Formula	Case	Theory	Remark	Lowest-energy charge state with the Fermi level at the valence-band maximum of monoclinic HfO2 [e]	Stable q for E_F = CBM of monoclinic HfO2 [e]
O vacancy with 2 added F atoms near the monoclinic HfO2(001)/amorphous SiO2 interface	within monoclinic HfO2, 5.9 Å away from interface no. 1	HSE06 hybrid DFT	one site in one model; shallow levels aren't counted; its depth differs with its charge	2	-2